{"compound": "Ca4Bi0.467P1.533O", "space_group": "I4/mmm", "system": "random alloy", "method": "HSE", "gaps to the conduction edge at other points (near k = (0, 0, 0.48)) [eV]": 1.96}
{"compound": "YNb0.75Ta0.25O4", "space_group": "C2/c", "system": "random alloy", "method": "HSE", "gaps to the conduction edge at other points (near k = (0, 0.85, 0)) [eV]": 5.31, "gaps to the conduction edge at other points (near k = (0.01, 0.11, 0.35)) [eV]": 5.31, "gaps to the conduction edge at other points (near k = (0.77, 0, −0.37)) [eV]": 5.50, "gaps to the conduction edge at other points (near k = (0.21, 1, −0.29)) [eV]": 5.62}
{"compound": "Ge0.25Sn0.75S", "space_group": "Pnma", "system": "random alloy", "method": "HSE", "gaps to the conduction edge at other points (Γ) [eV]": 1.56, "gaps to the conduction edge at other points (near k = (0, 0.38, 0.22)) [eV]": 1.60, "gaps to the conduction edge at other points (near k = (0, 0.48, 0.09)) [eV]": 1.66}
{"compound": "Al0.109Ga0.891As", "space_group": "F-43m, No. 216", "system": "chemically disordered alloy", "method": "HSE", "gaps to the conduction edge at other points (L) [eV]": 1.83}
{"compound": "Cu2ZnSn0.375Ge0.625S4", "space_group": "I-4, No. 82", "system": "chemically disordered alloy", "method": "HSE", "gaps to the conduction edge at other points (zone-boundary point k = (0.5, 0.5, 0)) [eV]": 1.91}
{"compound": "CuSc0.767Al0.233O2", "space_group": "R-3m, No. 166", "system": "chemically disordered alloy", "method": "HSE", "gaps to the conduction edge at other points (near k = (0.46, 0, 1.02)) [eV]": 3.60, "gaps to the conduction edge at other points (Γ) [eV]": 3.82, "gaps to the conduction edge at other points (near k = (0.42, 0.13, 0.89)) [eV]": 3.84}
{"compound": "Zr0.767Hf0.233S3", "space_group": "P21/m, No. 11", "system": "chemically disordered alloy", "method": "HSE", "gaps to the conduction edge at other points (Γ) [eV]": 2.02, "gaps to the conduction edge at other points (zone-boundary point k = (0.5, 0, 0)) [eV]": 2.42}
{"compound": "La3Nb0.7Sb0.3O7", "space_group": "Cmcm, No. 63", "system": "chemically disordered alloy", "method": "HSE", "remark": "The cell didn't keep the structure that is given, since the atoms of one kind of site moved 0.17 Å together, so its values are those of a distorted form", "gaps to the conduction edge at other points (zone-boundary point k = (0.5, 0.5, 0)) [eV]": 4.58, "gaps to the conduction edge at other points (near k = (0.67, 0, 0)) [eV]": 4.65, "gaps to the conduction edge at other points (near k = (0, 0.29, 0)) [eV]": 4.70}
{"compound": "Al0.75Ga1.25Se3", "space_group": "Cc, No. 9", "system": "chemically disordered alloy", "method": "HSE", "gaps to the conduction edge at other points (near k = (0.36, 1, −0.37)) [eV]": 2.66, "gaps to the conduction edge at other points (zone-boundary point k = (0.5, 0.5, −0.5)) [eV]": 2.76, "gaps to the conduction edge at other points (zone-boundary point k = (0, 1, 0)) [eV]": 2.94}
{"compound": "Ta1.75Nb0.25O5", "space_group": "C2/c", "system": "random alloy", "method": "HSE", "gaps to the conduction edge at other points (near k = (0, 0.56, 0)) [eV]": 4.64, "gaps to the conduction edge at other points (zone-boundary point k = (0.5, 0.5, 0)) [eV]": 4.65, "gaps to the conduction edge at other points (near k = (0.78, 0.01, −0.27)) [eV]": 4.66, "gaps to the conduction edge at other points (zone-boundary point k = (1, 0, 0)) [eV]": 4.81}
{"compound": "Ba0.25Ca0.75WO4", "space_group": "I41/a", "system": "random alloy", "method": "HSE", "gaps to the conduction edge at other points (zone-boundary point k = (0, 0, 1)) [eV]": 5.98, "gaps to the conduction edge at other points (near k = (0.4, 0.37, 1)) [eV]": 6.04, "gaps to the conduction edge at other points (near k = (0.3, 0.06, 1)) [eV]": 6.13}
{"compound": "Al3InC3", "space_group": "R-3m, No. 166", "system": "chemically disordered alloy", "method": "HSE", "gaps to the conduction edge at other points (zone-boundary point k = (0.5, 0, 0.5)) [eV]": 1.96}
{"compound": "LiTa0.75Nb0.25O3", "space_group": "R3c, No. 161", "system": "chemically disordered alloy", "method": "HSE", "gaps to the conduction edge at other points (near k = (0, 0.12, 0.01)) [eV]": 5.26, "gaps to the conduction edge at other points (zone-boundary point k = (0, 0.5, 1)) [eV]": 5.26, "gaps to the conduction edge at other points (near k = (0.23, 0.38, 1)) [eV]": 5.30, "gaps to the conduction edge at other points (near k = (0.26, 0.27, 0.64)) [eV]": 5.38, "gaps to the conduction edge at other points (near k = (0.23, 0.13, 0.13)) [eV]": 5.50}
{"compound": "Sb1.875In0.125S3", "space_group": "Pnma", "system": "random alloy", "method": "HSE", "gaps to the conduction edge at other points (zone-boundary point k = (0, 0, 0.5)) [eV]": 1.89, "gaps to the conduction edge at other points (zone-boundary point k = (0.5, 0, 0.5)) [eV]": 1.93, "gaps to the conduction edge at other points (near k = (0.04, 0.28, 0.01)) [eV]": 2.08}
{"compound": "Sn0.75Ge0.25Se", "space_group": "Pnma, No. 62", "system": "chemically disordered alloy", "method": "HSE", "gaps to the conduction edge at other points (Γ) [eV]": 1.28, "gaps to the conduction edge at other points (near k = (0, 0.43, 0.1)) [eV]": 1.35, "gaps to the conduction edge at other points (near k = (0, 0.31, 0.23)) [eV]": 1.38, "gaps to the conduction edge at other points (near k = (0, 0, 0.16)) [eV]": 1.41}
{"compound": "Bi0.9Lu0.1VO4", "space_group": "I41/a, No. 88", "system": "chemically disordered alloy", "method": "HSE", "gaps to the conduction edge at other points (zone-boundary point k = (0.5, 0, 0.5)) [eV]": 3.37, "gaps to the conduction edge at other points (Γ) [eV]": 3.60}